Al<sub>3</sub>B<sub>3</sub>As<sub>4</sub>Sb<sub>2</sub> in P3m1, +0.75% biaxial strain parallel to (0001) by SG4 => strain energy E<sub>s</sub> 1.088 meV atom⁻¹, mean in-plane stress σ<sub>∥</sub> (positive = tensile) 1.202 GPa
Sc<sub>2</sub>ZrTe<sub>4</sub> in Cmmm by DFT (PBEsol) => average volume per atom 26.7 Å3/atom
B<sub>5</sub>P<sub>3</sub>Sb<sub>2</sub> in R3m by PET-MAD-S 1.6 (machine-learned potential) => C<sub>44</sub> 101.8 GPa, isotropic Poisson ratio (VRH) 0.180, estimated Vickers hardness (empirical correlation) 17.32 GPa, aggregate compressional wave velocity V<sub>P</sub> 8.009 km/s, polycrystalline shear wave velocity 5.005 km/s, Debye temperature from elastic wave velocities 678.5 K
MoRu in P21/m by HSE12s+SOC => N(E) within ~0.2 eV of E<sub>F</sub> 0.852 states/eV per atom
Cd<sub>2</sub>HfO<sub>4</sub> in C2/m, +0.75% biaxial strain parallel to (001) by hybrid DFT (HSE06) => first-shell O bond distance (max.) 2.259 Å, strain component in the direction normal to (001) -0.102 %
AuCu4Pd in F-43m by DFT (PBEsol) => formation energy per atom -0.02 eV atom⁻¹
hexagonal Li<sub>3</sub>P in P6<sub>3</sub>/mmc, at p = 6 GPa by DFT (PBEsol) (remark: without LO-TO splitting) => highest-frequency Γ mode without LO–TO splitting 556 cm-1
Ba3Sr3As4P2 in P-62m by MACE-MPA-0 (machine-learned potential) (remark: without LO-TO splitting) => highest-frequency Γ mode without LO–TO splitting 313 cm-1
Ge<sub>5</sub>Si<sub>2</sub>C in P3m1, uniaxial strain ∥ [11-20]: -1.5% by DFT (r2SCAN) => N(E) within ~0.2 eV of E<sub>F</sub> 0.063 states/eV per atom, strain energy E<sub>s</sub> 1.982 meV atom⁻¹, σ<sub>uniaxial</sub> (tensile > 0) -2.223 GPa
MgLa<sub>2</sub>SiO<sub>6</sub> in I4/m, -2.4% biaxial strain parallel to (001) by DFT (PBEsol) => static dielectric constant 22.4
WIr<sub>2</sub>In in P4/mmm by hybrid DFT (HSE06) => formation energy per atom -0.28 eV atom⁻¹
ZrPt2Ag in P4/mmm by r²SCAN+SOC => N(E) within ~0.2 eV of E<sub>F</sub> 0.271 states/eV per atom, average electron speed at the Fermi level 6.809 10⁵ m/s